## bare TiN(100), reaction [C2H3O2]* + MoO2Br2 → Br* + [C2H3O2]MoO2Br* at a full inhibitor layer of acetic acid (bound by AcOH → C2H3O2* + ½ H2; 5.6 per nm²), 1.78 nm² cell
r2SCAN+rVV10 results
remark: not checked against measurements; from a constrained structure, not a true saddle; the adsorbed precursor is ionized, so this holds only at about one per cell; the constraint may raise the top
activation energy Ea referenced to the adsorbed state: 1.24 eV

## Ge(100)-(2×1), with one Br on each dimer atom, etch step (*Ge)2(*GeBr)GeBr + HBr(g) → (*Ge)2GeBr2 + *GeHBr (HBr breaking the Ge-Ge dimer bond), 1.28 nm² cell
rev-vdW-DF2//r2SCAN+rVV10 results
remark: r2SCAN+rVV10 missed its lab check on barriers
forward barrier from the adsorbed state: 1.57 eV
transition state energy ETS referenced to the free reactants: 1.38 eV
Ea,rev: 1.00 eV
effective barrier (largest energy rise from an earlier to a later state along the pathway): 1.57 eV

## dried a-SiO2 substrate with strained Si exposed at the surface and free OH at 1.4 groups/nm², reaction GeH4 → GeH3* + H* (with the H going to the surface's O, opening one of the surface's Si-O bonds), 1.45 nm² cell
HSE06-D3(BJ)//r2SCAN+rVV10 results
remark: r2SCAN+rVV10 missed its lab check on barriers; one patch of a glass that a learned potential made; the slab has a lower form
activation energy Ea referenced to the adsorbed state: 1.33 eV
ΔETS (vs. separated reactants): 0.92 eV

## bare Mo(110), reaction [C4H9S]* + Mo(C6H6)2 → [C4H9S]Mo(C6H6)* + C6H6 at a full inhibitor layer of butanethiol (bound by BuSH → C4H9S* + ½ H2; 5.9 per nm²), less one molecule per cell,, 1.54 nm² cell
optB88-vdW//r2SCAN+rVV10 results
remark: not checked against measurements; from a constrained structure, not a true saddle; its electronic state is in doubt
activation energy Ea referenced to the adsorbed state: 5.37 eV

## Si4O5N2 with an amorphous structure, reaction Si-N + HF → Si-F + H-N of one molecule with one Si-N bond, at the bond with the lowest transition state found
PBE0-D3(BJ) on r2SCAN+rVV10 geometries results
remark: barely checked against measurements; a learned potential made the glass; probably about 0.2 eV too low, to judge by coupled cluster on molecules; the attacked bond doesn't fully break
E_act with respect to the molecule's most favorable state next to the bond: 0.31 eV

## bare Cu(111) slab, reaction MoCl5 → MoCl5* (between the inhibitors) at a full inhibitor layer of butanethiol (bound by BuSH → C4H9S* + ½ H2; 6.1 per nm²), less one molecule per cell,, 1.48 nm² cell
r2SCAN+rVV10 results
remark: not checked against measurements; the adsorbed precursor is ionized, so this holds only at about one per cell; the top may be a constrained point on the way into the layer
activation energy Ea referenced to the adsorbed state: 0.24 eV

## ZnF2(110), ligand transfer F* + TiCl4 → Cl* + TiFCl3, which hands Cl to a top Zn atom (originally bonded to 5 F), 1.65 nm² cell
HSE06-D3(BJ)//r2SCAN+rVV10 results
remark: r2SCAN+rVV10 missed its lab check on barriers; a lower path may exist; the saddle may be that of another motion
E_act relative to an intermediate state: 1.31 eV
apparent activation barrier relative to the separated reactants: -0.67 eV
ETS − E_intermediate for the reverse step: 1.00 eV
overall barrier height with desorption, max(Ej − Ei) for state j after state i: 1.58 eV

## H-terminated Si(001)-(2×1), reaction Si3H8(g) + H* → Si2H5* + SiH4(g) (exchange with a surface group; the molecule's Si atom gives one of its own H atoms to the leaving group, and takes the surface's) at a surface Ge atom next to Si, 2.36 nm² cell
rev-vdW-DF2//r2SCAN+rVV10 results
remark: not checked against measurements
Ea (relative to the adsorbed state): 1.70 eV
relative energy of the transition state (zero = separated reactants): 1.26 eV
barrier for the back reaction of the adsorbed products: 1.99 eV
overall kinetic barrier for reaction and desorption (largest cumulative climb between any state and a later one): 1.70 eV

## amorphous HfO2 surface with an OH density of 6.7 nm⁻², reaction SiMe3(NMe2) → SiMe3* + NMe2* (with further changes of bonds; SiMe3(NMe2) = (dimethylamino)trimethylsilane), 1.19 nm² cell
HSE06-D3(BJ)//r2SCAN+rVV10 results
remark: r2SCAN+rVV10 missed its lab check on barriers; one patch of a glass that a learned potential made
activation energy Ea referenced to the adsorbed state: 1.55 eV
ΔETS (vs. separated reactants): 0.28 eV

## otherwise hydrogen-terminated Si(110) surface, reaction Ge2H6(g) → GeH3* + GeH3* (dissociative adsorption) at two bonded surface atoms (bare Si and bare Si), 1.25 nm² cell
RPBE//r2SCAN+rVV10 results
remark: r2SCAN+rVV10 missed its lab check on barriers
Ea (relative to the adsorbed state): 0.44 eV
relative energy of the transition state (zero = separated reactants): 0.58 eV
overall reaction barrier, maximum energy rise from any state to a subsequent state: 0.58 eV

## bare W(110) slab, reaction C2F3O* → CF3* + CO* at a full inhibitor layer of CF3COOH (bound by CF3COOH → C2OF3* + O* + ½ H2; 3.4 per nm²), 1.48 nm² cell
optB88-vdW//r2SCAN+rVV10 results
remark: r2SCAN+rVV10 missed its lab check on layers' densities and losses
reaction barrier: 1.82 eV

## otherwise H-covered 4H-SiC(0001) with bilayer steps, reaction F* + H* → HF(g) (recombinative desorption) at an atom of a step's edge and the lower terrace's nearest (C-F and Si-H), 2.62 nm² cell
HSE06-D3(BJ)//r2SCAN+rVV10 results
remark: r2SCAN+rVV10 missed its lab check on barriers
activation energy Ea: 2.84 eV
barrier for the back reaction of the adsorbed products: 0.99 eV

## amorphous SiCN:H dielectric whose H atomic fraction is 39% (represented by Si36N22C28H54), reaction Si-H + NH3 → Si-NH2 + H2 of one molecule with one Si-H bond, mean over 3 typical bonds
r2SCAN on r2SCAN+rVV10 geometries results
remark: barely checked against measurements; the glass is a bond-switching model; probably about 0.2 eV too low, to judge by coupled cluster on molecules
E_act with respect to the molecule's most favorable state next to the bond: 2.00 eV

## amorphous Ta2O5 surface with an OH density of 4.7 nm⁻², reaction OH* + Hacac → acac* + H2O (Hacac = acetylacetone (enol)), 1.27 nm² cell
rev-vdW-DF2//r2SCAN+rVV10 results
remark: r2SCAN+rVV10 missed its lab check on barriers; one patch of a glass that a learned potential made; the slab has a lower form
activation energy Ea referenced to the adsorbed state: 0.29 eV
ΔETS (vs. separated reactants): -0.89 eV

## a-Si3N4 (F: 4.3 nm⁻², NH: 4.3 nm⁻²), reaction HfCp(NMe2)3 → Hf(C5H5)(NMe2)2* + NMe2* (opening one of the surface's Si-N bonds; HfCp(NMe2)3 = (cyclopentadienyl)tris(dimethylamido)hafnium), 1.16 nm² cell
ωB97M-V//r2SCAN+rVV10 results
remark: r2SCAN+rVV10 missed its lab check on barriers; a higher saddle may lie on the way; crowded by its periodic images; its edge-sharing tetrahedra may be unusually reactive; one patch of a glass that a learned potential made; the adsorbed molecule has a nearly broken bond; the saddle covers only part of the step; the slab has a lower form
activation energy Ea referenced to the adsorbed state: 0.38 eV

## amorphous InGaZnO4 with 6.9 OH per nm², reaction Mo(CO)6 → Mo(CO)5* + CO, 1.16 nm² cell
optB88-vdW//r2SCAN+rVV10 results
remark: r2SCAN+rVV10 missed its lab check on barriers; one patch of a glass that a learned potential made; the slab has a lower form
activation energy Ea referenced to the adsorbed state: 1.14 eV
ΔETS (vs. separated reactants): 0.23 eV

## AlN(10-10) with full NH2 coverage of the surface Al sites and full H coverage of the surface N sites (one per site), reaction N-AlMe(OiPr)* + NH3 + NH3 → N-Al(NH2)(OiPr)* + CH4 + NH3 (co-reactant's ligand exchange; following N-H* + AlMe2(OiPr) → N-AlMe(OiPr)* + CH4; the grafted Al is bonded to one N and one NH2 of the surface), 0.93 nm² cell
RPBE//r2SCAN+rVV10 results
remark: r2SCAN+rVV10 missed its lab check on barriers; a higher saddle may lie on the way; the saddle covers only a later part of the step
Ea (relative to the adsorbed state): 1.76 eV
relative energy of the transition state (zero = separated reactants): 1.80 eV
barrier for the back reaction of the adsorbed products: 2.37 eV
overall kinetic barrier for reaction and desorption (largest cumulative climb between any state and a later one): 1.80 eV

## bare monoclinic WO3(001), reaction MoO2Cl2 → MoO2Cl* + Cl* (dissociative adsorption), 1.08 nm² cell
r2SCAN+rVV10 results
remark: this method missed its lab check on barriers
Ea (relative to the adsorbed state): 0.41 eV
relative energy of the transition state (zero = separated reactants): -0.81 eV
Ea,rev: 0.11 eV
overall reaction barrier, maximum energy rise from any state to a subsequent state: 0.41 eV

## 5-fold site on the ScF3(100) surface, ligand transfer F* + Hacac → acac* + HF, which hands acac to a top Sc atom (originally bonded to 5 F), 1.62 nm² cell
RPBE//r2SCAN+rVV10 results
remark: r2SCAN+rVV10 missed its lab check on barriers; a higher saddle may lie on the way; a lower path may exist
activation energy Ea, referenced to the adsorbed state: 1.40 eV
apparent activation barrier relative to the separated reactants: 0.66 eV
ETS − E_products(ads): 1.15 eV
overall barrier height with desorption, max(Ej − Ei) for state j after state i: 1.40 eV

## fluorine-passivated wurtzite ZnO(10-10) with 11.9 fluorine atoms per nm², ligand transfer F* + AlCl(CH3)2 → Cl* + AlF(CH3)2, which hands Cl to a top Zn atom (originally bonded to 4 F and 1 O), 1.34 nm² cell
rev-vdW-DF2//r2SCAN+rVV10 results
remark: r2SCAN+rVV10 missed its lab check on barriers; a higher saddle may lie on the way; a lower path may exist; the surface is metastable, as it has a lower form
activation energy Ea, referenced to the adsorbed state: 0.31 eV
apparent activation barrier relative to the separated reactants: -1.38 eV
ETS − E_products(ads): 0.82 eV
overall barrier height with desorption, max(Ej − Ei) for state j after state i: 1.40 eV

## bare tetragonal SrTiO3(001), SrO-ended, etch step SF4(g) → F (on 2 Sr) + F (on 3 Sr and 1 Ti) + SF2 (on 2 O and 2 Sr) (SF4 breaking its S-F bond), 1.21 nm² cell
ωB97M-V//r2SCAN+rVV10 results
remark: not checked against measurements; the path starts from an adduct; the saddle covers only a later part of the step
activation energy from the initial state: 0.04 eV
apparent activation barrier relative to the separated reactants: -2.63 eV

## bare Ru(0001) slab, reaction Hacac → C5H7O2* + H* (by C-H scission; Hacac = acetylacetone (enol)), 1.01 nm² cell
r2SCAN+rVV10 results
remark: this method missed its lab check on barriers
activation energy Ea referenced to the adsorbed state: 0.03 eV
ΔETS (vs. separated reactants): -2.13 eV

## hydroxyl-covered α-Al2O3(0001) surface bearing 15.3 bridging OH groups nm⁻², reaction O-H* + O-Si(SiCl3)Cl2* → (O)2Si(SiCl3)Cl* + HCl (later ligand exchange; following O-H* + Si2Cl6 → O-Si(SiCl3)Cl2* + HCl; the grafted Si is bonded to one O and two OH of the surface; SiCl3 = trichlorosilyl), 1.37 nm² cell
r2SCAN+rVV10 results
remark: this method missed its lab check on barriers; a lower path may exist; other bonds change too; the products lie above the transition state; the saddle covers only part of the step
activation energy Ea: 0.40 eV
overall kinetic barrier for reaction and desorption (largest cumulative climb between any state and a later one): 0.95 eV

## silicon (amorphous, hydrogenated, 10 at.% H, cell formula H12Si108), reaction Si-H + H2 → Si-H + H2 of one molecule with one Si-H bond, at one 1.5 Å bond picked as typical, with the attacked Si bonded to H at 1.50, Si at 2.33, Si at 2.35 and Si at 2.48 Å, and the leaving H to 1 Si
rev-vdW-DF2 on r2SCAN+rVV10 geometries results
remark: barely checked against measurements; a learned potential made the glass; other bonds change too; probably about 0.2 eV too low, to judge by coupled cluster on molecules
E_act with respect to the molecule's most favorable state next to the bond: 2.19 eV